Computed values

According to r2SCAN, the planar-constrained layered hexagonal phase of AlN with 8.33% of the cations replaced by Ca and 8.33% of the anions by O (stress-free, one quasi-random Al44Ca4N44O4 cell) (remark: not checked against measurements) has a total energy relative to the wurtzite structure of 216.1 meV per formula unit.

At the binary-encounter-Bethe (BEB) theory on Hartree-Fock orbitals with an ωB97M-V threshold level, gaseous Hf(NH2)(NMe2) (name: amido(dimethylamido)hafnium) (remark: not checked against measurements; Hartree-Fock's electronic state may differ from DFT's) shows a maximum total electron-impact ionization cross section of 15.9 Å² and an electron energy at the peak of the ionisation cross section of 67 eV.

According to RPBE, P on Al's site in CuAl2 [I4/mcm] (remark: not checked against measurements) has a relative formation energy of P (most stable site = 0) under extreme Cu-rich conditions, at which a native defect forms at no energy cost of 0.00 eV, a relative formation energy of P (most stable site = 0) under extreme Al-rich conditions, at which a native defect forms at no energy cost of 0.32 eV and a ΔE$_{f}$ relative to the most stable P site (midpoint chemical potentials) of 0.00 eV.

At the PBE0-D3(BJ)//ωB97X-D3(BJ) level, gaseous SeI3 (name: selenium triiodide) (remark: not checked against measurements; probably a little low, as the bonds to iodine come out too short) shows an EA (vertical) of 2.97 eV and a negative-ion vertical detachment energy of 3.90 eV.

At the ωB97M-V//ωB97X-D3(BJ) level, gaseous RhF3 (name: rhodium trifluoride) (remark: not checked against measurements) shows a first vertical ionization energy of 11.79 eV and an EA (vertical) of 3.16 eV.

According to B2GP-PLYP-D3(BJ)//ωB97X-D3(BJ), gaseous ZnEtCl (name: chloro(ethyl)zinc) (remark: not checked against measurements) has an ionization energy (adiabatic) of 9.52 eV, an adiabatic electron affinity EA_ad of 0.17 eV and a negative-ion vertical detachment energy of 1.18 eV.

At the PBEsol ΔSCF on r²SCAN+rVV10 geometries level, a Cl atom (bonded to Si, and to Zn of the surface) of intact adsorbed SiMe3Cl on bare amorphous InGaZnO4 (coverage 0.86 per nm²) (remark: not checked against measurements; one small patch, and a learned potential made the glass; at best metastable, as a reacted form is lower) shows a ΔE$_{B}$(Cl 2p3/2) vs. Si-bound Cl in SiMe3Cl(g) of 0.74 eV.

At the HSE06 level, platinum replacing hafnium in ordered Hf$_{0.5}$Zr$_{0.5}$O$_{2}$ [Pc, No. 7] (an ordered alloy, in its lowest form at each charge) (remark: the supercell may bias an open shell's anisotropy; not checked against measurements) shows a change in formation energy per unit tensile biaxial strain in the (001) plane for charge state -1 with the Fermi level at the valence band maximum of 22 meV/% and a dE_f/dε (uniaxial stress ∥ [100], tensile ε > 0, q = -1, E$_{F}$ = E$_{VBM}$) of 8 meV/%.